{"formula": "NaEuP4O12", "sg": "P21/c", "xc": "HSE", "computed bandgap [eV]": 3.60}
{"formula": "double perovskite Ba2CaO6Te", "xc": "HSE", "computed bandgap [eV]": 5.22}
{"formula": "iron gallium oxide Fe2GaO4", "sg": "C2/c", "xc": "HSE", "computed bandgap [eV]": 1.07}
{"formula": "CaCo2(PO4)2", "sg": "C2/c", "xc": "HSE", "computed bandgap [eV]": 4.42}
{"formula": "AgFO4", "sg": "C2/m", "xc": "r2SCAN+rVV10", "computed bandgap [eV]": 1.16}
{"formula": "Ga2O7SiSr2", "sg": "P2_1", "xc": "GW (G0W0 from r2SCAN)", "computed bandgap [eV]": 6.36}
{"formula": "cadmium chromium fluoride CdCrF6", "sg": "R-3", "xc": "HSE", "computed bandgap [eV]": 3.14}
{"formula": "potassium lanthanum silver antimonide KLaAg2Sb2", "sg": "P-3m1", "xc": "HSE", "computed bandgap [eV]": 0.22}
{"formula": "barium iron fluoride BaFe2F8", "sg": "C2", "xc": "HSE", "computed bandgap [eV]": 5.23}
{"formula": "rubidium tin sulfide Rb3SnS3", "sg": "C2/m", "xc": "HSE", "computed bandgap [eV]": 3.11}
{"formula": "aluminium arsenate", "sg": "P2_1", "xc": "r²SCAN", "computed bandgap [eV]": 5.04}
{"formula": "NiNb3Se6", "sg": "P6322", "xc": "HSE", "computed bandgap [eV]": 0.00}